DFT results

According to DFT-PBE, CsMg8Y (C2/m, monoclinic) has a ρ_calc of 2.298 g/cm³, a mean distance to the closest neighbouring atom of 3.173 Å, a lattice parameter a of 14.86 Å, a b-axis length of 5.169 Å, a length of lattice vector c of 8.147 Å and a conventional unit cell angle β of 105.9 °.
At the DFT-PBE level, ordered Mg0.5Zn0.5Se (Cm, monoclinic) (+2.4% uniaxial deformation along [001], cell otherwise fixed) shows an effective mass of electrons of 0.14 mₑ.
According to DFT-PBE, Nd2Tl3Zn3 (Pmmm, orthorhombic) ((010) plane strained biaxially by +1.6%) has a volume of 25.3 Å³ per atom.
According to SevenNet-l3i5 (machine-learned potential), CrFeNi2 (Pmmm, orthorhombic) has a volume of 11.1 Å³ per atom.
At the DFT-PBEsol level, As3Ga2In4P3 (Cm, monoclinic) shows a volume of 24.9 Å³ per atom.
According to PET-OMat-S (machine-learned potential), MoN2Ti (P-6m2, hexagonal) (at a pressure of 3 GPa) has a lowest optical phonon frequency at Γ (imaginary shown as negative) of 242.2 cm⁻¹.
At the vdW-DF-cx level, CoNiPt (Imm2, orthorhombic) shows a DOS near EF (about ±0.2 eV) of 0.954 states/eV per atom, a mean Fermi speed of 3.228 10⁵ m/s, a degree of spin polarisation around EF of -60.75 % and a largest atomic spin magnetic moment of 1.796 μ_B.
According to DFT (LDA), WO3 (Cmcm) has a theoretical minimum vertical band gap of 1.523 eV. Experimentally, WO3 (P21/c) has a smallest direct gap of 3.5 eV (direct optical gap, photoelectrochemical).